DFT results

cubic Mo (Im-3m), C_i–Cl_Mo defect pair, 108-site supercell; DFT (r2SCAN); pair separation r(C–Cl) for the most stable structure identified: 2.39 Å